Within r2SCAN, La6Mg23Ru (Fm-3m) is found to have a formation enthalpy of -0.14 eV/atom.
K2Li2PaSe4 (C2/m) was studied in r²SCAN+rVV10, where its formation enthalpy equals -1.58 eV/atom.